* monoclinic VMnSe5 (P2_1/m), at the lattice parameters of NbMnSe5: r²SCAN+rVV10 density of states within about 0.4 eV of the Fermi level 0.329 states/eV per atom, spin polarisation near the Fermi level 81.59 %, largest spin moment on one atom 3.454 μB
* triclinic C14H12N2Se4 (P-1): LDA density of states within about 0.4 eV of the Fermi level 0.107 states/eV per atom
* TaV3Cu2 (P-1): LDA density of states within about 0.4 eV of the Fermi level 0.913 states/eV per atom
* trigonal Ti3VSi2N2 (P-3m1): N12 density of states within about 0.4 eV of the Fermi level 0.521 states/eV per atom